| compound | space group | theory | average distance from Cr to its 4 nearest neighbors [Å] | average distance from Ni to its 4 nearest neighbors [Å] |
|---|---|---|---|---|
| Mo8NiCr7B8 | Cm | r2SCAN | 2.214 | 2.201 |